Simulation summary

crystal, symmetry, system, method, calculated energy band gap [eV], experiment
GaN, -, -, DFT (PBEsol), 1.91, band gap 3.4 eV (bulk)
rock-salt NaF, Fm-3m, +2% biaxial strain in the (001) plane, DFT (PBEsol), 6.21, unstrained NaF (Fm-3m): band gap 11.5 eV (approximate)
Bi2OSI2, P-4m2, -, HSE03, 1.69, -
Ti2YSi2, "P-3m1, No. 164", -, DFT (PBE), 0.00, -
In2GaAsSb2, C2/m, C2 order with 50% unlike pairs, TPSS, 0.00, -
SnHf3O8, "Cmmm, No. 65", -, DFT (r2SCAN), 2.74, -
Ca3NCl3, "Pm-3m, No. 221", at 2 GPa, PBE+D3(BJ), 1.39, -
Ga2AlPAs2, I-4m2, +2% biaxial strain in the (001) plane, DFT (r2SCAN), 1.49, -